Computed values

tetragonal calcium chloride (space group P42/mnm)
functional: DFT (LDA)
electron effective mass: 0.89 m_e

CrI2 (space group P21), -3% uniaxial strain along [100]
functional: TPSS
electron effective mass: 0.99 m_e

orthorhombic AlB3N4 (space group Pmm2), at 6 GPa
functional: rev-vdW-DF2
electron effective mass: 0.89 m_e

LaBiGa2O6 (space group P-3m1)
functional: DFT (PBEsol)
electron effective mass: 0.53 m_e

orthorhombic tungsten dichloride dioxide (space group Pmc21), under uniaxial strain of -3% in the [100] direction, other dimensions fixed
functional: r2SCAN+rVV10
remark: doubtful
electron effective mass: 0.67 m_e

10H-ZnS (space group P63mc), -1.5% uniaxial strain along [11-20]
functional: GLLB-SC
electron effective mass: 0.20 m_e
measured: unstrained ZnS (phase not stated): electron mass = 0.28 m_e (300 K)

HfWO5 (space group I4mm), at 3 GPa
functional: LAK
electron effective mass: 0.51 m_e

HgZnSiS4 (space group I-4)
functional: MS2
electron effective mass: 0.25 m_e

rhombohedral MgCd3Zn3Se7 (space group R3m)
functional: DFT (PBEsol)
electron effective mass: 0.08 m_e

tetragonal AlBN2 (space group P-4m2), under biaxial strain of +2% in the (110) plane, other dimensions fixed
functional: r2SCAN+D3(BJ)
electron effective mass: 0.40 m_e

trigonal Ga3PAs2 (space group P3m1), at 6 GPa
functional: DFT (PBE)
electron effective mass: 0.18 m_e

tetragonal LaYAl2O6 (space group I-42m)
functional: DFT (PBE)
electron effective mass: 0.65 m_e